compound & system & method & remark & result \\
\hline
Ge(110) with a full layer of H, one on each top Ge atom & etch step (*Ge)(*GeH)GeI2 + I(g) → (*Ge)GeI3 + *GeH• (I• breaking the Ge-Ge chain bond; once the site has reacted with 1 HI), surface area of 1.36 nm² per cell & rev-vdW-DF2//r2SCAN+rVV10 & not checked against measurements; other bonds change too; without the halogen atom's spin-orbit coupling & reaction energy (from the separated reactants to the product) -1.91 eV \\
the reaction Ta(NH2)I3* → Ta(NH)I3* + H* on N-terminated ε-TaN(10-11) & - & RPBE//rev-vdW-DF2 & this method puts whole depositions too far uphill; a pose with a barely broken bond is lower & reaction energy (each species adsorbed separately) -0.39 eV \\
fragmentation of adsorbed CH3CCHCCH into CH3CCHC and CH adspecies on Al-terminated Ni2Al3(10-11) & - & rev-vdW-DF2 & not checked against measurements & reaction energy (each species adsorbed separately) -0.90 eV \\
the reaction CH3C(CH2)O* → CH3C(CH)O* + H* on W(110) & - & optB88-vdW//rev-vdW-DF2 & not checked against measurements & reaction energy (each species adsorbed separately) -0.49 eV \\